DFT results

We ran MEAM (force field) on Zr (Fm-3m) and found that its energy relative to hcp is 54.64 meV per atom.